First-principles data

Q: What does r²SCAN give for Lu3 O7 Ta1 in P-1?
A: The bulk modulus B0 is 173 GPa.

Q: What does HSE06 give for Ba2 Nb5 O15 Sr1 in P4/mbm?
A: The calculated electronic band gap is 0.0 eV.

Q: What does r²SCAN give for Ag2 O12 Te3 Ti1 in C2/m?
A: The single-crystal elastic constant C44 is 79.9 GPa, the single-crystal elastic constant C55 is 71.3 GPa, the single-crystal elastic constant C66 is 91.8 GPa, the single-crystal elastic constant C15 is -19.0 GPa, the single-crystal elastic constant C25 is 5.3 GPa and the single-crystal elastic constant C35 is -1.2 GPa.

Q: What does r²SCAN+rVV10 give for Ag1 Ba1 La1 S1 Te2 in Cmcm?
A: The occupied La 4f band centre relative to the VBM is -1.17 eV, the tellurium 5s occupation number per atom is 1.8, the occupied Te 5s band centre relative to the VBM is -10.12 eV, the tellurium 5p occupation number per atom is 4.9, the occupied Te 5p band centre relative to the VBM is -1.63 eV and the sulfur 3p occupation number per atom is 5.0.